According to rev-vdW-DF2, an ordered monolayer of the carboxylic acid C7H5F9O2 (R-COOH → RCOO* + ½ H2, R = 1H,1H,2H,2H-perfluorohexyl) on clean rhodium (111) surface (surface density 2.3 molecules per nm², 1 in each cell) (remark: this kind of calculation missed its lab check; such changes were mostly too negative) has a work function shift ΔΦ on coating of -0.73 eV.
At the HISS level, Ag on C's site in C (space group Fd-3m) (net spin 3 μB at charge 0 and 2 μB at charge -1) (remark: the spin is unsure; this method missed its lab check) shows a (0/−) charge transition level above the VBM of 3.75 eV and a (0/−) charge transition level below the CBM of 2.27 eV.
According to optB88-vdW//rev-vdW-DF2, the reaction MoH2Cp2* → MoHCp2* + H* on Si-terminated tetragonal MoSi2(112) precovered with 3.6 N(CH3)2 per nm² (periodic surface cell of 1.65 square nanometres) (remark: the same calculation in rev-vdW-DF2 missed its lab check on clean surfaces' barriers; any barrier to entering the layer is left out) has an apparent activation barrier, referenced to the gas-phase reactant of 0.16 eV.
According to PBE0-D3(BJ)/SMD//B3LYP-D4, the aqueous cleavage of the Si-O bond of the silicon oxynitride cluster model Si(NH2)(OH)2-OSiH3 by OH⁻ with N(CH3)4⁺ (3 more waters included explicitly, 1 mol dm⁻³ etchant with its components already associated, proceeds associatively, not by the lowest path found) (remark: this method missed its lab check) has a maximum Gibbs energy rise from the reactants or any minimum to a later transition state at 25 °C of 67.4 kJ mol⁻¹.
At the optB88-vdW//rev-vdW-DF2 level, the decomposition of Si3H8* to SiH3SiHSiH3* + H* over silicon-terminated tetragonal WSi2(112) with preadsorbed chlorine (8.0 atoms/nm²) (periodic surface cell of 1.24 square nanometres) (remark: the same calculation in rev-vdW-DF2 missed its lab check on clean surfaces' barriers; the surface itself rearranges; the layer rearranges into a lower form than its reference; the layer has a lower arrangement that the search missed; counts from the reactant's rearranged layer; the top may be too high, as its layer is in a higher form than the reactant's; may include a further rebuilding of the surface) shows a forward activation barrier from the adsorbed reactant of 1.65 eV.
At the rev-vdW-DF2 level, the band of the symmetric Si-Cl stretch of Cl bonded to Si (mixed with the Ge-Si stretch of Si bonded to three Cl and Ge; the higher in wavenumber of 2 such; one mode per cell) at the reacting site after the step SiHCl3(g) → SiCl3* + H* (at the two atoms of one dimer (bare Si and bare Ge)) on silicon (001) (clean, 2x1 reconstruction) (slab model with a cell area of 2.4 nm²) (remark: the product may have lower forms) shows a harmonic normal-mode frequency of 489 cm^-1.
According to r2SCAN+rVV10, the ligand transfer O* + PF5 → O-PF4* + F*, which hands F to a top Mg atom (originally bonded to 5 O) on clean MgO(100) (in-plane supercell area: 1.41 nm2) (remark: not checked against measurements; a higher saddle may lie on the way; a lower path may exist; the saddle covers only part of the step; the saddle may be that of another motion) has a forward activation barrier starting from the adsorbed reactant of 2.54 eV and a TS energy relative to separated reactants of -0.36 eV.
At the r2SCAN level, a Ga atom (bonded to 4 O; 3.21 Å from the defect) at interstitial H (charge -1; as a hydroxyl; nearest metals Ga at 2.5 Å, Ga at 2.5 Å, Ga at 2.6 Å, Ga at 2.6 Å and Ga at 3.0 Å) in amorphous oxide of In and Ga in the atomic ratio 1:5 (remark: such values missed their lab check; a learned potential made the glass; metals trap two of the electrons, and in HSE06 such forms are almost never as stable as charge +1) shows a ⁷¹Ga C_Q of -16.7 MHz and a quadrupolar asymmetry of 0.37.
At the r2SCAN level, vacancy-mediated Re diffusion in ScAl (space group Pm-3m) (substituting for Al, as a complex with a vacant Al site) shows a Bader charge on Re in the most stable configuration of -2.70 e, a magnetic moment of Re in the lowest-energy state of 0 Bohr magnetons, a relaxation volume Ω_rel of the lowest-energy state of -8.1 Å^3, a shortest Re-Sc distance in the lowest-energy state of 2.82 Å and a shortest Re-Al distance in the lowest-energy state of 3.21 Å.
According to r2SCAN+rVV10//rev-vdW-DF2, the reaction Ru(C2H5)Cp(CO)2* → Ru(CH3CH)Cp(CO)2* + H* on Ru(0001) precovered with 7.5 CO per nm² (1.59 nm² cell) (remark: the same calculation in rev-vdW-DF2 missed its lab check on clean surfaces' barriers) has a forward activation barrier from the adsorbed reactant of 0.33 eV, an apparent activation barrier, referenced to the gas-phase reactant of -2.60 eV and a difference in gas-referenced transition-state energy between the covered and clean surfaces (covered − clean) of 0.46 eV.
According to PBEsol ΔSCF on r2SCAN+rVV10 geometries, a C atom (in C2H5O; bonded to 3 H and C) of reacted EtOH (split into C2H5O (on Si) and H (on C)) on bare 4H-polytype SiC(11-20) (coverage 0.93 × 10¹⁴ cm⁻²) (remark: other products may be lower) has a BE(C 1s) relative to E_vac of the surface prior to adsorption (single-line experimental calibration) of 289.86 eV and a C 1s binding energy shift relative to the substrate peak of 1.76 eV.
According to PBEsol, antipolar orthorhombic Pbca ZrO2 with a zinc cation fraction of 3.12% and a compensating oxygen-vacancy concentration of 1.56% of O sites (εxx = εyy = 0% referred to the polar phase's (001) plane, this phase's own lowest-energy orientation, one SQS realization, Zr31ZnO63) (remark: not checked against measurements) has a total energy relative to the ferroelectric orthorhombic (Pca2_1) film of -5.8 meV per formula unit.
At the harmonic transition-state theory on RPBE//rev-vdW-DF2 level, the reaction CH3NC(CH3)O* → CH3C(O)NCH2* + H* on Co(0001) shows a log10(kf/s⁻¹) at 200 °C of 5.2, a log10(kf/s⁻¹) at 300 °C of 6.6, a log10(kf/s⁻¹) at 400 °C of 7.5 and a log10 of the backward rate constant in site⁻¹ s⁻¹ at 300 °C and unit coverages of 7.6.
At the HSE06 on r2SCAN geometries level, hexagonal ZnO (P63mc) with Tl substituting for 2.78% of the Zn atoms (1.2×10²¹ cm⁻³) (neutral dopants arranged periodically, fixed undoped r2SCAN cell, without spin-orbit interaction) (remark: not checked against measurements; its carriers are neither clearly free nor bound) shows a VBM energy of the doped crystal relative to the pristine VBM, after alignment at the host cores of 0.004 eV, a remaining spectral weight at the top of the valence band of 96 % and a fraction of the valence band edge state on thallium of 0.4 %.
According to RPBE ΔSCF on r2SCAN+rVV10 geometries, a surface W atom (bonded to H and 10 W, and to O of the adsorbate; 0.1 Å above the adsorbate-free surface's top heavy atom) beside the adsorbed product of the step H2O → OH* + H* (H2O dissociates at a bond to H) on bare W(110) surface (coverage 0.88 × 10¹⁴ cm⁻²) (remark: its lab check passed, but had no case like this; the product may have lower forms) has a W 4f7/2 core-level binding energy relative to EF (calibrated against one experimental peak) of 31.41 eV and a W 4f7/2 binding energy shift relative to the substrate peak of 0.02 eV.
At the r2SCAN+rVV10 level, a gain peak (mostly the O-H stretch of OH bonded to Hf and Si) in the infrared difference spectrum (after less before, reacting groups only, field normal to the surface, 20 cm-1 line width) of the step O-Hf(NEtMe)(OH)2* + H2O → O-Hf(OH)3* + HNEtMe (earlier: Hf(NEtMe)4 binds at O-H and loses NEtMe as HNEtMe, then H2O replaces the grafted group's NEtMe with OH, releasing HNEtMe (twice)) on α-cristobalite SiO2(101) with 4.9 single silanols per nm² (1.6 nm² cell) (remark: not checked against measurements; the product may have lower forms) shows an IR band strength gained per cell, quoted for a single line with the same peak height of 13 km/mol.
At the PBEsol ΔSCF on r2SCAN+rVV10 geometries level, an N atom (in C2H6N; bonded to 2 C, and to 2 Mo of the surface) of reacted Ta(NMe2)5 (split into C8H24N4Ta (on Mo and O) and C2H6N (on Mo)) on Mo(110) with one threefold-site O atom per two top-layer Mo atoms (2×1 periodicity) (coverage 0.89 × 10¹⁴ cm⁻²) (remark: not checked against measurements; other products may be lower) shows a core-level N 1s binding-energy shift (relative to N bonded to 2 C and Ta in gaseous Ta(NMe2)5, a mean over 5 such atoms, after adding the adsorbate-free surface's work function) of 0.68 eV.
According to RPBE//r2SCAN+rVV10, the ligand transfer F* + SnCl4 → Cl* + SnFCl3, which hands Cl to a top Mg atom (originally bonded to 5 F) on MgF2(110) (in-plane supercell area: 1.58 nm2) (remark: r2SCAN+rVV10 missed its lab check on barriers; a higher saddle may lie on the way; a lower path may exist; the product has a lower form; the saddle may be that of another motion) has an overall barrier height with desorption, max(Ej − Ei) for state j after state i of 1.58 eV.
According to r2SCAN, a substitutional Au impurity at the Ga site (Au_Ga) in CuAu-I ordered InGaAs2 (space group P-4m2) (ordered model with indium and gallium on alternate (001) planes (actual alloy mostly disordered), defect charge 0) has a ⟨q_Bader⟩ over 4 As atoms at 2.5 Å from the defect centre of -0.47 e, a ⟨q_Bader⟩ over 8 In atoms at 4.1 Å from the defect centre of 0.70 e, a ⟨q_Bader⟩ over 4 Ga atoms at 4.3 Å from the defect centre of 0.67 e and a Bader effective charge of an individual As atom at a distance of 4.9 Å from the defect center of -0.69 e.
At the optB88-vdW//rev-vdW-DF2 level, the surface reaction Ir(CH2CHCH2)3_ads → Ir(CH2CHCH2)2(CH2CHCH)_ads + H_ads on Ir(111) with 5.6 × 10¹⁴ cm⁻² of preadsorbed CO (periodic surface cell of 1.61 square nanometres) (remark: the same calculation in rev-vdW-DF2 missed its lab check on clean surfaces' barriers; the barrier may be too high, as the path starts above the reactants' lowest state) shows a forward activation barrier from the adsorbed reactant of 0.93 eV.
At the HSE06 on r2SCAN geometries level, an O atom (bonded to 1 In and 2 Ga; 3.64 Å from the defect) at interstitial H (charge -1; as a hydroxyl; nearest metals Ga at 2.4 Å, Ga at 2.4 Å, In at 3.0 Å, In at 3.0 Å and Zn at 3.3 Å) in amorphous In-Ga-Zn oxide (In:Ga:Zn = 3:1:1) (remark: such values missed their lab check; a learned potential made the glass; metals trap two of the electrons, and in HSE06 such forms are almost never as stable as charge +1; includes a lasting rearrangement of the glass) shows a ¹⁷O quadrupolar coupling constant C_Q of 6.00 MHz.
According to r2SCAN, an O vacancy near the interface of HfO2 on Si(001) (6.5 Å into the amorphous HfO2 from interface 1, the upper (001) face of Si against HfO2, total charge +2, reaction: H in the O vacancy + H on a nearby anion → the vacancy + H2) (remark: one path at one site in one model; the end was held apart, and is no minimum; the H2 is bound to the site; a doubtful saddle; no saddle lies above both ends; only H's modes are counted; not checked against measurements) has a zero-point energy contribution to the forward reaction barrier for hydrogen (¹H) of -0.120 eV, a forward-barrier shift from zero-point motion with deuterium of -0.085 eV, a zero-point correction to the reverse barrier with hydrogen of 0.000 eV, a change in reverse barrier height due to zero-point energy, D case of 0.000 eV, a ΔE_ZPE (reaction, H) of -0.120 eV and a ZPE correction to the reaction energy (D) of -0.085 eV.
According to HSE06, F on O's site in amorphous In-Ga oxide (In:Ga = 1:1) (at an O site originally bonded to Ga at 2.02 Å, In at 2.09 Å, In at 2.17 Å, In at 2.33 Å) (remark: a learned potential made the glass; not checked against measurements; one site in one model) has a Fermi level, counted upwards from the conduction band minimum, at which the ion takes two electrons and parts into a neutral O vacancy and a distant ion (charge +1) of 0.18 eV.
At the HSE06 level, Mn on Mo's site beside an adatom of H in free-standing monolayer 2H-MoSe2 (remark: the same atoms are lower as another defect; such sites, shapes and spins missed their lab check) shows a Bader charge of the Mn atom in charge state 0 of 1.00 e, a nearest-neighbor H–Se distance in charge state 0 of 1.48 Å, a h_H above the outer atomic plane (q = 0) of 1.20 Å, a Bader charge of the H atom in charge state 0 of -0.07 e, a nearest-neighbor Mn–Se distance in charge state -1 of 2.40 Å and a Bader charge of the Mn atom in charge state -1 of 1.02 e.
At the r2SCAN level, interstitial H next to interstitial H in BN (space group F-43m) (charge 0, C3v symmetry, local vibrational mode: the 3rd highest of 3, a bend or wag of H across its bond to B, 2-fold degenerate) shows a Δω_harm (H → D at both defect H atoms) of -493.6 cm^-1 and a harmonic frequency ratio r = ω(H,H)/ω(D,D) for the doubly deuterated defect of 1.360.
According to r2SCAN+rVV10, a rutile TiO2 supercell (16 formula units) with 1 Ce substituting for Ti (stress-free, space group Cm, the ideal rutile cell's axes a ≤ b) (remark: not checked against measurements; the rutile cell can't hold a distortion that may lower it; functionals disagree on how polar it is; undoped rutile TiO2 comes out much too soft; includes local shifts around the defects) has an average polar shift of Ti in the a direction of 0.015 Å, a polar displacement parallel to b averaged over titanium sites of 0.027 Å and a mean Ti polar displacement ⟨uc⟩ of 0.000 Å.
According to r2SCAN+rVV10, a C atom (bonded to 3 C and Ru; one of 2 alike) of intact adsorbed Ru(EtCp)2 on bare AlN(10-10) (coverage 0.59 per nm²) (remark: partly dissociated, with a bond stretched by over 18%) has a shortest C–C bond length of 1.43 Å, a largest bonded C–C distance of 1.50 Å, a d_C-Ru of 2.16 Å and a vertical distance above the highest heavy atom of the adsorbate-free surface of 3.7 Å.
According to DLPNO-CCSD(T)/CBS//B3LYP-D4 plus ωB97M-V/SMD solvation, the aqueous cleavage of the Si-O bond of Si(OH)3-OC(O)CH3 (a cluster model of deposited SiO2) by F⁻ (3 further explicit waters, etchant at 1 mol/L, associative path) (remark: this method missed its lab check) has a maximum Gibbs energy rise from the reactants or any minimum to a later transition state at 25 °C of 31.0 kJ mol⁻¹ and a common logarithm of the transition-state theory (TST) rate per bond per second in 1 molar etchant at 25 °C of 7.4.
According to HSE06//r2SCAN+rVV10, HF-treated MoO3(010) (alpha phase, bare before treatment, 7.0 molecules adsorbed per nm²) (in-plane supercell area: 1.29 nm2) (remark: a rebuilt layer, which a real surface needn't reach; the slab may be too thin) has an E_vac(modified) − E_vac(unmodified), each relative to the potential deep in the slab of -0.51 eV.
According to LC-ωPBE-D3(BJ)/SMD//B3LYP-D4, the aqueous oxidation of the Si-Si bond of Si(SiH3)F2-SiH3 (a cluster model of silicon) by H2O2 (no further explicit waters, etchant at 1 mol/L, one-step oxidation) (remark: this method missed its lab check) has a reactant-complex free energy at 25 °C, referenced to the free reactants of 27.4 kJ mol⁻¹ and a Gibbs free energy of the product complex relative to the separated reactants at 25 °C of -522.0 kJ mol⁻¹.
At the r2SCAN+rVV10 level, a free-standing (-111) film of 3 cation layers cut from monoclinic (P21/c) ZrO2 (with 4 H2O taken up on each face per 44 Å² cell) (remark: not checked against measurements; some molecules are loosely bound and turn easily; sensitive to the arrangement of H; the k-mesh can miss a band edge) shows a bulk-referenced EA on the higher-vacuum-level side of the slab of 1.49 eV.
At the r2SCAN ΔSCF on HSE06 geometries level, an O atom (bonded to 3 Zr at 2.05 to 2.11 Å; 2.3 Å from the defect's centre; 1.6 Å into the amorphous ZrO2 from the interface) at an O vacancy (charge -1; spin moment 1 μB; 1.9 Å into the amorphous ZrO2 from the interface) in a stack of amorphous ZrO2 on amorphous Al2O3 (remark: atoms' shifts narrowly missed their lab check; one small model of the interface; the mean of any spin-split line) shows a ΔEB(O 1s) referenced to the average line position inside the a-ZrO2 layer without the defect of -0.02 eV.